1. Pd6Ga2Al5 in R-3m: r²SCAN volume per atom 14.9 Å³ per atom